First-principles data

transition-state theory on r2SCAN+rVV10 gives Rh/β-Si3N4(0001) (single adatom, clean surface) (remark: this method missed its lab check on barriers; the surface is metastable, as it has a lower form) a Γ_hop per path in the easiest direction at 25 °C of 2.6e-23 s⁻¹, a Γ_hop per path in the easiest direction at 100 °C of 3.3e-16 s⁻¹, a Γ_hop per path in the easiest direction at 250 °C of 4.2e-08 s⁻¹ and a Γ_hop per path in the easiest direction at 400 °C of 0.0013 s⁻¹. PBE0-D3(BJ)//ωB97X-D3(BJ) predicts that the gas-phase dissociative ionization e⁻ + SbCl2(OMe) → SbCl2⁺ + OCH3 + 2 e⁻ (remark: not checked against measurements) has an Eth (thermochemical, 0 K) of 11.26 eV. LDA predicts that Sc-doped anatase TiO2 with 4 Sc substituting for Ti and 2 oxygen vacancies per 8 formula units (lowest in energy of the arrangements tried, relaxed to σij = 0, C2/m space group, ideal anatase frame with a ≤ b, one domain, fixed-strain response at 0 K) (remark: the same calculation in r2SCAN+rVV10 missed its lab check; the anatase cell is partly reconstructed) has a large-signal εr (E ∥ c, ±1 MV/cm) of 17.1, a field-induced polarization at 1 MV/cm along the c axis of 1.42 μC/cm² and an energy storage density at 1 MV/cm along c of 0.71 J/cm³. r2SCAN+rVV10 predicts that ferroelectric orthorhombic (Pca2_1) Hf0.5Zr0.5O2(001) sandwiched between IrAl(110) electrodes under short-circuit conditions (8 cation planes thick, ordered alloy, CsCl-type IrAl strained to fit the film, abrupt single-domain model, polarization counted from cubic fluorite, polarized from bottom to top, with one O vacancy in the outermost layer at the top interface, one per 79 Å², neutral cell, planes counted from the interface that the polarization points away from) (remark: not checked against measurements) has a mean net Bader charge on the cations of cation layer 7 of 2.67 e and a mean net Bader charge on the cations of cation layer 8 of 2.39 e. r2SCAN predicts that C segregant at the Σ3 (111)[1-10] STGB in bcc Nb (one impurity atom per 0.76 nm²) (remark: only its sign was checked against measurements; a lower structure of the clean boundary exists; the host has moments that may be an artifact) has a change in ideal work of separation per segregant atom, Rice-Wang thermodynamic model, segregant at its most favourable site on either fracture surface (negative if embrittling) of 0.55 eV and a change in work of separation per unit area (solute at its most stable site on either fracture surface) of 0.12 J m⁻². r2SCAN + a Boltzmann size-effect model gives delta-Pd2Al3 (P-3m1) ((10-10) top surface, current in that plane and perpendicular to [-12-10], single crystal with fully diffuse surfaces) (remark: not checked against measurements; its bulk resistivity comes from a calculation that missed its lab check) a ρ_film (5 nm, 295 K) of 20.1 micro-ohm cm, a ρ_film (10 nm, 295 K) of 14.8 micro-ohm cm and a ρ_film (20 nm, 295 K) of 11.6 micro-ohm cm. r2SCAN+rVV10 gives the reaction C4H9S* + NH3 → BuSH + NH2* at a full inhibitor layer of butanethiol (bound by BuSH → C4H9S* + ½ H2; 5.7 per nm²) on clean Ru(0001) (supercell area of 1.57 nm²) (remark: this method missed its lab check on layers' densities and losses; a higher saddle may lie on the way; includes a rearrangement of the surface) an activation energy from the adsorbed state of 1.38 eV. ωB97X-D3(BJ) predicts that an intermediate of the gas-phase ligand exchange NiCp2 + AlH3 → NiHCp + AlH2Cp (triplet, with both the old and the new bonds) has an Al-C bond distance (bond that forms during the reaction) of 2.13 angstrom and a Mayer bond order for the aluminum–carbon bond established in the course of the reaction of 0.77. B2GP-PLYP-D3(BJ)//ωB97X-D3(BJ) gives the gas-phase dissociative electron attachment e⁻ + SiF3(OEt) → SiF3⁻ + OEt (remark: not checked against measurements; a structure keeps a stray imaginary mode) an Eth (thermochemical, 0 K) of 3.07 eV. PBE0-D3(BJ) on a saddle from the learned potential OrbMol-v2 gives the gas-phase oxidative addition Ru(PhEt) + CH3CH2I → Ru(C2H5)(PhEt)I (PhEt: ethylbenzene) (remark: not checked against measurements; DFT didn't confirm this saddle; backside and radical paths weren't searched) an electronic energy of the singlet transition state relative to the separated reactants of -42.7 kJ/mol and a transition-state electronic energy relative to the separated reactants (triplet path) of -59.6 kJ/mol. r2SCAN+rVV10 predicts that MgCp2 adsorbed on bare bixbyite Y2O3(111) (coverage 0.52 per nm², intact) (remark: partly dissociated, with a bond stretched by over 18%) has a shortest adsorbate–surface C–Y distance of 2.88 angstrom, a shortest adsorbate–surface Mg–O distance of 1.91 angstrom, a largest Mg-C bond length change, adsorbed minus free molecule of 1.659 angstrom and a largest C-C bond length change upon adsorption of -0.014 angstrom. r2SCAN with HSE06 band edges gives a hydrogen-for-oxygen substitution (H_O) in Al2MgO4 spinel (Fd-3m) (using elemental reference phases for the atomic chemical potentials) (remark: not checked against measurements) a defect formation energy E^f for a mid-gap Fermi level of 4.99 eV and a defect charge state q (EF at midgap) of 1 e. RPBE//rev-vdW-DF2 gives splitting of Ti(NH2)I* into TiI* + NH2* on the mixed nitrogen/titanium-terminated TiN(100) surface (remark: this method puts whole depositions too far uphill) a ΔE_rxn (species adsorbed separately) of 1.68 eV. r2SCAN predicts that Mo self-diffusion along the Σ19 (116)[1-10] symmetric tilt grain boundary in bcc Mo (remark: this method missed its lab check; may depend on the cell's width) has a diffusion barrier of the Mo self-interstitial along [33-1] of 2.72 eV. RPBE//r2SCAN+rVV10 predicts that the reaction HF(g) → HF(surface, split or whole) on TiO2(101) (anatase, initially bare) after HF adsorption to a surface coverage of 7.8 per square nanometer (cell area 1.16 nm²) (remark: not checked against measurements; a rebuilt layer, which a real surface needn't reach) has a coverage-averaged reaction energy, 0 → this coverage of -0.74 eV and an average reaction energy from 5.2 per nm² to this coverage of -0.66 eV. LAK on r2SCAN geometries gives an In atom (bonded to 6 O; 3.61 Å from the defect) at interstitial H (charge -1; as a hydroxyl; nearest metals Zn at 2.4 Å, Zn at 2.6 Å, Ga at 2.7 Å, In at 2.8 Å and In at 2.8 Å) in amorphous oxide with a metal composition of In:Ga:Zn = 4:2:3 (remark: such values missed their lab check, which had only other elements; a learned potential made the glass; metals trap two of the electrons, and in HSE06 such forms are almost never as stable as charge +1; the sign means little, as η is near 1) a ¹¹⁵In NQCC (C_Q) of -182 MHz. r2SCAN gives a tantalum-for-silicon substitution (Ta_Si) in zinc-blende SiGe (F-43m) (alloy with ordered site occupancies, energetically preferred defect structure taken separately for each charge) (remark: not checked against measurements) an acceptor ionization energy (−1/0) of 0.39 eV, a pressure coefficient of the (0/-1) charge transition level with respect to the valence band edge of 1 meV/GPa and a d[EC − ε(0/-1)]/dP of -18 meV/GPa. rev-vdW-DF2//r2SCAN+rVV10 gives the etch reaction SnF4(s) + CH4(g) → SnF3(CH3)(g) + HF(g) of crystalline SnF4 (I4/mmm) (remark: only r2SCAN+rVV10 has a lab check's verdict) an overall reaction energy per removed atom of 1.68 eV. ωB97M-V/SMD//B3LYP-D4 predicts that the aqueous cleavage of the Ge-Ge bond of GeH2F-GeH3 (a cluster model of germanium) by water (3 further explicit waters, in pure water, associative path) (remark: this method missed its lab check; in ωB97M-V/SMD it lies below a neighboring minimum, so is no barrier from that side) has a ΔG(separated reactants → TS1) for Ge-O formation with 2 H transfers at 25 °C of 87.9 kJ/mol and a free energy of the third activated complex (H transfer) relative to the sum of the individual reactant free energies at 25 °C of 135.3 kJ/mol. HISS predicts that a phosphorus-for-oxygen substitution (P_O) in alpha-quartz SiO2 (P3221) (net spin moment: 1 μB for charge +4, 0 μB for charge +3, metastable defect configuration for charge +4) (remark: it has rearranged away from the named sites; one charge is never the lowest (negative U); an unsure charge correction; one vibration describes it poorly; such barriers missed their lab check, and real ones can be far lower) has a Marcus electron-capture barrier, q = +4 of 2.40 eV, an Eb,p (classical, CC diagram, q = +3 before capture) of 0.46 eV and a Marcus barrier height for hole trapping at the defect with charge +3 of 0.16 eV. r2SCAN+rVV10 gives Ga0.75Sc0.25N in the flat-layer P6_3/mmc-type hexagonal structure (planarity imposed), 8.33% of cation sites occupied by Lu (unstressed, disorder represented by a single Ga32Sc12Lu4N48 quasirandom cell) a mean net Bader charge of Ga of 1.67 e, a mean net Bader charge of Lu of 1.95 e, a mean net Bader charge of Sc of 1.90 e and a mean net Bader charge of N of -1.75 e. r2SCAN predicts that an In atom (bonded to 5 O at 1.99 to 2.30 Å) in amorphous oxide with a metal composition of In:Ga:Zn = 5:1:3 (pristine, quenched model 3) (remark: such values missed their lab check, which had only other elements; a learned potential made the glass) has a ¹¹⁵In NQCC (C_Q) of 163 MHz and an EFG asymmetry parameter η of 0.57. HSE06 ΔSCF on r2SCAN geometries predicts that ruthenium at an interstitial site (Ru_i) in monoclinic HfO2 (charge 0, atom: O with 1 Ru at 2.08 Å and 3 Hf at 2.08 to 2.21 Å, 2.1 Å from the defect) (remark: such values missed their lab check) has an O 1s binding energy shift with respect to the corresponding site in the pristine bulk of 0.45 eV and an O 1s core-level binding energy shift relative to the average over O sites in the perfect crystal of 0.19 eV. r2SCAN+rVV10 gives Bi-doped m-ZrO2 (P21/c), 6.25 cat% Bi, with 1.56% compensating O vacancies (unstressed, disorder represented by a single Zr30Bi2O63 quasirandom cell) a monoclinic angle β of 98.7 deg and a cell volume per cation of 35.41 Å³.